Simulation summary

compound; system; method; remark; result
bare amorphous InGaZnO4; "band of the umbrella of CH3 bonded to two Zn (mixed with the umbrella of CH3 bonded to Ga; one mode per cell) at the reacting site after the step AlMe2* → AlMe* + Me* (earlier: AlMe3 monomer dissociates at its bond to Me), 1.2 nm² cell"; PBEsol; "not checked against measurements; one small patch, and a learned potential made the glass; the product may have lower forms"; infrared intensity (per cell, field normal to the surface) 5.9 km/mol
clean (10-10)-oriented GaN surface; "Si atom (in H7NSi3; bonded to 3 H and N) of reacted trisilylamine (split into H7NSi3 (on N) and 2 × H (on Ga)), 1.01 nm⁻² coverage"; PBEsol ΔSCF on r2SCAN+rVV10 geometries; "not checked against measurements; other products may be lower"; core-level Si 2p3/2 binding-energy shift (relative to Si bonded to 3 H and N in gaseous SiH3(NSi2H6)) -0.58 eV